## F_ad on the (111) face of Pd, 1.7 F atoms/nm², most stable site
RPBE on rescaled rev-vdW-DF2 geometries results
remark: the same calculation in rev-vdW-DF2 missed its lab check on pure metals
E_ads (F, ref. HF − ½ H2 gas), negative if exothermic: 0.70 eV

## atomic B on the Al-terminated Al3Ti(110) surface, 1.4 B atoms/nm², most stable site
rev-vdW-DF2 results
remark: this method missed its lab check on pure metals
energy change on dissociating gaseous BH3 into one B adatom and 3/2 H2(g) (negative if energy is released): 0.26 eV

## H_ad on the (0001) face of Ti, 1.9 H atoms/nm², most stable site
RPBE on rescaled rev-vdW-DF2 geometries results
remark: the same calculation in rev-vdW-DF2 missed its lab check on pure metals; magnetic, but relaxed without spin
adsorption energy per H atom with respect to H2 gas (negative when exothermic): -0.97 eV

## N_ad on the (100) face of Mo, 1.3 N atoms/nm², most stable site
BEEF-vdW on rescaled rev-vdW-DF2 geometries results
remark: the same calculation in rev-vdW-DF2 missed its lab check on pure metals; run without spin, though it may be magnetic
energy change on dissociating gaseous NH3 into one N adatom and 3/2 H2(g) (negative if energy is released): -1.34 eV

## surface-bound P atom on the Si-terminated Mo3Si(110) slab, 1.5 P atoms/nm², most stable site
rev-vdW-DF2 results
remark: this method missed its lab check on pure metals
energy change on dissociating gaseous PH3 into one P adatom and 3/2 H2(g) (negative if energy is released): -1.34 eV

## adsorbed P on Si-terminated tetragonal WSi2(112), 1.2 P atoms/nm², most stable site
rev-vdW-DF2 results
remark: this method missed its lab check on pure metals
energy change on dissociating gaseous PH3 into one P adatom and 3/2 H2(g) (negative if energy is released): -1.10 eV

## atomic P on the Mo/Si-terminated tetragonal MoSi2(110) surface, 1.9 P atoms/nm², most stable site
RPBE on rescaled rev-vdW-DF2 geometries results
remark: the same calculation in rev-vdW-DF2 missed its lab check on pure metals
energy change on dissociating gaseous PH3 into one P adatom and 3/2 H2(g) (negative if energy is released): -1.35 eV

## lone HF molecule on free-standing 2D 1H-MoS2 with one S vacancy in the top plane and one in the bottom plane, as close as possible
HSE06-D3(BJ) on r2SCAN+rVV10 geometries results
remark: r2SCAN+rVV10 missed its lab check on the few such cases measured; the molecule can also react with the sheet
adsorption energy E_ads in the physisorbed state (negative when bound): -0.217 eV

## surface-bound Cl atom on the Si-terminated PtSi(011) slab, axes b < a < c, 1.3 Cl atoms/nm², most stable site
rev-vdW-DF2 results
remark: this method missed its lab check on pure metals
E_ads (Cl, ref. HCl − ½ H2 gas), negative if exothermic: -1.54 eV

## atomic S on the Si-terminated C49-TiSi2(021) surface, axes a < c < b, 1.2 S atoms/nm², most stable site
BEEF-vdW on rescaled rev-vdW-DF2 geometries results
remark: the same calculation in rev-vdW-DF2 missed its lab check on pure metals; the real surface would probably be partly covered by its own adatoms
energy change on adsorbing one sulfur atom from gaseous H2S, leaving H2 in the gas phase (negative if energy is released): -1.79 eV